Simulation summary

| Formula | Space group | Functional | Result | measured |
|---|---|---|---|---|
| CeGdSe₄S₂ | Amm2 | r2SCAN+rVV10 | volume 23 Å³/atom | - |
| Ag₂HfTeO₆ | R3 | r²SCAN | mean electron effective mass 0.37 m_e | - |
| Sr₂ZnSbO₆ | I4/m | r²SCAN | wavelength (dip in reflectance) 540 nm; reflectance (dip in reflectance) 2 % | - |
| Tl₃Mg₂Br₇ | Cmmm | r2SCAN+rVV10 | energy above hull 60 meV/atom; cohesive energy 3.04 eV/atom; density 5.71 g/cm³; formation energy with spin-orbit coupling -1.236 eV/atom | - |
| K5EuMo4O16 | P2/m | r²SCAN | calculated least direct gap 0.77 eV | - |
| Na₂VCl₆ | P2₁/c | HSE | calculated least direct gap 2.53 eV | - |
| Li₂VO(P₂O₇) | P2₁/c | r2SCAN+U | nearest neighbours (P–O) 1.51 Å; nearest neighbours (V–O) 1.61 Å; nearest neighbours (Li–O) 2.01 Å | - |
| SrMgPt₂Zn₂ | P3̄m1 | r²SCAN | states at the Fermi level per eV per atom of its element (Sr 4d) 0.45; states at the Fermi level per eV per atom of its element (Pt 5d) 0.14; states at the Fermi level per eV per atom of its element (Zn 3d) 0.007 | - |
| Y₂Ni₄InSi₃ | P4̄m2 | r²SCAN | electrons per atom (filled shells, In 5p) 2.3; band centre from the Fermi level (filled shells, In 5p) -3.80 eV; electrons per atom (filled shells, Si 3p) 3.1; band centre from the Fermi level (filled shells, Si 3p) -3.49 eV | - |
| Fe₃Pd₂Pt₂ | C2/m | r²SCAN | mean Bader charge (Fe) 0.67 e; mean Bader charge (Pd) -0.20 e; mean Bader charge (Pt) -0.80 e | - |
| Ba₂SnS₅ | P2₁/c | HSE | calculated least direct gap 3.05 eV; calculated band gap with spin-orbit coupling 2.99 eV; calculated least direct gap with spin-orbit coupling 3.04 eV | Ba2SnS5 (orthorhombic): band gap = 2.38 eV |
| Co2HfIn | Fm-3m | r²SCAN | wavelength (dip in reflectance) 550 nm; reflectance (dip in reflectance) 44 % | - |